DFT results

formula	symmetry	method	remark	enthalpy of formation [eV atom⁻¹]
HgIn2PbCl4	C2/m	r2SCAN	-	-0.99
NdAgSn	P6$_3$mc	PBEsol	-	-0.60
Ti2Pt2InSb	I-42d	PET-OMat-S+D3(BJ) (machine-learned potential)	-	-0.73
ZrNbRu2	Fm-3m	HSE06	doubtful: it includes the strain energy of another functional's geometry	-0.59
BaRhSbO6	P312	r2SCAN	-	-1.67
AsP	P2$_1$/m	r2SCAN+D4	-	0.05
Ti$_6$Co$_5$Cu	Immm	r2SCAN	-	-0.36
BaIrNiZn	R3m	PBEsol	-	-0.16